With r2SCAN on HSE06 geometries, we obtain for the Cr_i defect in Si (charge +1, spin 5/2, about Td symmetry, nucleus: Cr with 10 Si at 2.47 to 2.76 Å, part of the defect and with the most spin) (remark: not checked against measurements) a ⁵³Cr quadrupolar coupling constant CQ of 0.00 MHz.
With HSE06 hybrid DFT, we obtain for the Cr_Si defect in 4H-SiC (4H polytype, charge 0, spin 1, on the quasi-cubic site of Si, about C3v symmetry, nucleus: Cr with 4 C at 1.94 to 1.97 Å, part of the defect and with the most spin) (remark: not checked against measurements) a ⁵³Cr quadrupolar coupling constant CQ of -2.71 MHz and an EFG asymmetry parameter η of 0.00.
With r2SCAN on HSE06 geometries, we obtain for Cr on Hf's site in monoclinic HfO2 [P21/c] (charge +1, spin 1/2, about C1 symmetry, nucleus: Cr with 6 O at 1.64 to 2.22 Å, part of the defect and with the most spin) (remark: not checked against measurements) a ⁵³Cr quadrupolar coupling constant CQ of -26.3 MHz.
With r2SCAN on HSE06 geometries, we obtain for the Cr_In defect in bixbyite In2O3 (charge 0, spin 3/2, on the In site with 6 O at a mean 2.18 Å, about S6 symmetry, nucleus: Cr with 6 O at 2.05 Å, part of the defect and with the most spin) (remark: not checked against measurements) a ⁵³Cr quadrupolar coupling constant CQ of -5.60 MHz.